Computed values

compound	space group	method	ΔH_f [eV/atom]	measured
Sb2Te3	Pnma, no. 62	r2SCAN+rVV10	-0.1	Sb2Te3 (rhombohedral, R-3m): formation enthalpy = -56.5 kJ/mol (298 K)
Ca7Sb3N2	I4/mmm, no. 139	r2SCAN+rVV10	-1.3	-
Ca5B3O9Br	C222_1, no. 20	PBE0	-2.9	-
Al3FeSr2O8	P2_1, no. 4	r2SCAN	-3.0	-
Hf5Ge3	P6_3/mcm, no. 193	r2SCAN	-0.7	-
Bi2TeS2	R-3m, no. 166	r2SCAN+rVV10	-0.3	-
YPtCu	Cmcm	r2SCAN	-0.9	-
Nb2CaSrO7	Cmcm, no. 63	r2SCAN	-3.2	-
Ti2TaSn	Cmcm	r2SCAN	-0.3	-
V4Mn3NaO12	Im-3, no. 204	r2SCAN	-2.4	-
Rh9Tb2B6	P6/mmm, no. 191	r2SCAN	-0.7	-
BaSiP2	I-42d, no. 122	HSE06	-0.8	-